DFT results

Formula  Space group  Method  Remark  Mixing enthalpy with respect to P4/nmm RbMgSb and P4/nmm AgMgSb [meV atom⁻¹]
Mg₂AgRbSb₂  #99  MS-B86bl  doubtful: the cell and its end members may not have kept one structure  37.62
Mg₄AgRb₃Sb₄  #107  HSE06  doubtful: it includes the strain energy of another functional's geometry  22.02
Mg₄Ag₃RbSb₄  #107  PET-OMAD-S (machine-learned potential)  doubtful: the cell and its end members may not have kept one structure  90.33